Relaxed structures from a DFT study of the reaction Al(CH3CH(CH2)CH3)3* → Al(CH3CH(CH2)CH3)2* + CH3CH(CH2)CH3* on Al/Ni-terminated NiAl(110) precovered with 1.8 dmap per nm²

They can include metastable forms and reference structures, such as a clean host or a free molecule. Learned potentials proposed many of the starting structures, and made any amorphous part.

A slab (Al56C15H36N3Ni56O3), relaxed in rev-vdW-DF2 with the first 56 atoms held:
169
Lattice="14.112 0 0 -4.704 11.6418 0 0 0 25" pbc="T T F"
Ni 0 0 6
Ni 7.056 0 6
Al 4.704 0.832 6
Al 11.76 0.832 6
Ni 2.352 1.663 6
Ni 9.408 1.663 6
Al 0 2.495 6
Al 7.056 2.495 6
Ni 4.704 3.326 6
Ni 11.76 3.326 6
Al 2.352 4.158 6
Al 9.408 4.158 6
Ni 0 4.989 6
Ni 7.056 4.989 6
Al -2.352 5.821 6
Al 4.704 5.821 6
Ni 2.352 6.652 6
Ni 9.408 6.652 6
Al 0 7.484 6
Al 7.056 7.484 6
Ni -2.352 8.316 6
Ni 4.704 8.316 6
Al 2.352 9.147 6
Al 9.408 9.147 6
Ni 0 9.979 6
Ni 7.056 9.979 6
Al -2.352 10.81 6
Al 4.704 10.81 6
Ni 3.528 0 8.037
Ni 10.584 0 8.037
Al 1.176 0.832 8.037
Al 8.232 0.832 8.037
Ni 5.88 1.663 8.037
Ni 12.936 1.663 8.037
Al 3.528 2.495 8.037
Al 10.584 2.495 8.037
Ni 1.176 3.326 8.037
Ni 8.232 3.326 8.037
Al -1.176 4.158 8.037
Al 5.88 4.158 8.037
Ni 3.528 4.989 8.037
Ni 10.584 4.989 8.037
Al 1.176 5.821 8.037
Al 8.232 5.821 8.037
Ni -1.176 6.652 8.037
Ni 5.88 6.652 8.037
Al 3.528 7.484 8.037
Al 10.584 7.484 8.037
Ni 1.176 8.316 8.037
Ni 8.232 8.316 8.037
Al -1.176 9.147 8.037
Al 5.88 9.147 8.037
Ni -3.528 9.979 8.037
Ni 3.528 9.979 8.037
Al 1.176 10.81 8.037
Al 8.232 10.81 8.037
Ni 2.365 1.626 10.049
Ni 9.421 1.65 10.031
Al 0 2.487 10.041
Al 7.062 2.491 10.049
Ni 4.733 3.342 10.035
Ni 11.761 3.322 10.04
Al 11.749 5.81 10.037
Ni 2.355 6.65 10.048
Ni 9.393 6.646 10.03
Al 9.396 9.145 10.026
Ni 7.045 9.976 10.017
Ni 2.367 11.638 10.028
Ni 0.019 0.001 10.08
Al 4.726 0.844 10.055
Al 11.76 0.826 10.054
Al 9.41 4.143 10.065
Al 2.367 4.156 10.055
Ni 7.043 4.971 10.141
Al 4.71 5.813 10.069
Al 0.014 7.467 10.053
Al 7.049 7.47 10.066
Ni 4.706 8.299 10.074
Ni -2.363 8.351 10.073
Al 2.363 9.144 10.061
Ni -0.008 9.978 10.088
Al -2.346 10.812 10.093
Al 4.705 10.801 10.067
Ni 0.008 4.98 10.158
Ni 1.223 3.217 11.911
Ni -1.253 6.68 11.91
Ni 8.249 8.326 11.948
Ni 10.586 0.015 11.986
Ni 3.594 0.106 11.987
Ni 5.939 1.675 11.991
Ni 12.932 1.688 11.963
Ni 8.219 3.265 11.957
Ni 3.57 4.971 11.988
Ni 10.631 4.954 11.995
Ni 5.799 6.726 11.989
Ni 1.197 8.298 11.985
Ni -3.658 9.941 11.964
Ni 3.548 9.967 12
Al 3.571 2.513 12.115
Al 1.24 10.817 12.147
Al 8.183 10.804 12.131
Al 8.255 0.817 12.192
Al 10.586 2.496 12.203
Al 8.307 5.78 12.163
Al 10.548 7.436 12.162
Al 3.493 7.469 12.217
Al -1.097 9.056 12.178
Al 5.889 9.182 12.18
Al -1.124 4.151 12.309
Al 1.186 5.791 12.29
Al 1.122 0.817 12.365
Al 5.899 4.096 12.655
O -1.834 10.226 13.38
O 6.907 5.66 13.461
O 0.052 4.989 13.663
N 1.075 0.567 14.684
H 13.413 1.724 14.669
H 5.16 1.759 14.839
H 1.571 2.603 14.836
H -1.098 6.316 14.754
H 8.017 7.778 14.788
C -1.842 10.393 14.8
H 8.45 11.616 14.825
H 2.961 1.495 14.9
H 3.604 3.687 14.902
C 6.833 5.973 14.876
H -3.956 10.148 14.853
N 5.707 3.795 14.97
C -0.345 5.531 14.95
H 5.893 6.533 15.023
H -1.062 11.139 15.049
C -0.313 0.807 15.136
H 6.891 2.05 15.056
H 12.433 3.828 15.098
H 4.229 5.314 15.137
H 1.271 6.976 15.087
C 1.924 1.638 15.231
H 8.954 6.307 15.154
H -0.541 8.711 15.189
C -3.219 10.885 15.217
C 8 6.823 15.335
H -2.282 8.327 15.275
C 5.892 2.388 15.364
H 7.737 4.105 15.387
C 4.382 4.264 15.417
C -1.521 9.087 15.514
C 6.778 4.621 15.563
C 0.855 6.131 15.659
C -0.981 4.398 15.758
H 1.643 5.37 15.778
H 11.205 6.178 15.87
H -0.18 3.704 16.059
H -0.341 0.897 16.24
H 1.884 1.645 16.339
H 10.445 4.612 16.263
H -3.275 10.918 16.325
H 7.906 7.033 16.413
H 5.775 2.272 16.46
H 4.279 4.147 16.514
C 11.132 5.404 16.645
H -1.496 9.232 16.605
H 6.63 4.731 16.656
H 0.553 6.486 16.656
N -1.661 4.872 16.959
H 10.684 5.853 17.544
H 11.755 2.951 17.617
C 12.352 3.826 17.965
H -0.756 3.472 18.239
H 11.868 4.226 18.869
